Calculated properties

We ran SCAN on LaMg4Ge3 (P4/mmm) (remark: doubtful: it includes the strain energy of another functional's geometry) and found that its enthalpy of formation is -0.5 eV atom⁻¹.